Calculations on a (001) slab of SrMgGe [Pnma] (12.7 Å thin film) with PET-MAD-S 1.6 (machine-learned potential) yield an E_surf of 0.8 J/m^2. With DFT (r2SCAN), we obtain for a (010) slab of La3PSe2 [C2/m] (12.7 Å thin film) an E_vac − EF of 2.5 eV. With DFT (r2SCAN), we obtain for the neutral Ga vacancy in Mg4Au3Ga [P4/mmm] (32-atom supercell, elemental reference states) (remark: doubtful) an E_form of -0.1 eV. Calculations on the neutral Nb vacancy (site 4 of 5) in Nb14WFe [P4/mmm] (periodic cell with 32 atoms) with HISS yield a DOS within ~0.4 eV of EF of 0.795 states/eV per atom, a spin polarization near EF of -1.05 % and a largest atomic spin magnetic moment of 3.157 μB. Calculations on a (11-20) slab of BaCdOS [P6_3mc] (10.4 Å thin film) with DFT (r2SCAN) yield an electron affinity of 2.3 eV. Calculations on Mg6ZnO7 [I4/mmm] with MACE-MPA-0 (machine-learned potential) yield an elastic constant C44 of 124.7 GPa and a νH of 0.220. Calculations on a (100) slab of NbMo [P4/nmm] (9.0 Å thin film) with DFT (PBEsol) yield an E_vac − EF of 4.5 eV. With hybrid DFT (HSE06), we obtain for a film with its surfaces parallel to the (001) planes of TaNb2 (≈10-Å-thick layer) a calculated VBM–CBM gap of 0.0 eV. Calculations on Al on the Sn site in Au2Cu2Sn [P4/mbm] (1 out of 6) with DFT (PBEsol) yield a DOS within ~0.4 eV of EF of 0.276 states/eV per atom. With PBEsol+DMFT, we obtain for L12 CrPt3 a maximum long-time d-shell magnetic moment in the paramagnetic phase of 3.506 μB and a largest instantaneous d-shell magnetic moment of 3.754 μB. Calculations on TaTiNb22 [C2/m] with hybrid DFT (HSE06) yield a DOS within ~0.4 eV of EF of 1.197 states/eV per atom. Calculations on a (100) slab of TaNiGe [Pnma] (12.4 Å thin film) with hybrid DFT (HSE06) yield an E_vac − EF of 4.9 eV. Calculations on Ti substituting for Sc in ScAs [P63/mmc] (1 in 16) with SG4 yield a DOS within ~0.4 eV of EF of 0.273 states/eV per atom. Calculations on Ta5Rh [P4/mmm] with DFT (r2SCAN) yield a cell parameter a of 3.255 Å and a length of lattice vector c of 9.762 Å. With hybrid DFT (HSE06), we obtain for Sn3SiO8 [Immm] a calculated largest energy gap near the Fermi level of 3.401 eV and a calculated ε(lowest unoccupied) − ε(highest occupied) of 3.401 eV. Calculations on a film with its surfaces parallel to the (110) planes of CaLaS2 (t_film ≈ 12 Å, surface ∥ parent {100}_cubic, outermost Ca → Pb) with hybrid DFT (HSE06) yield a calculated VBM–CBM gap of 0.0 eV.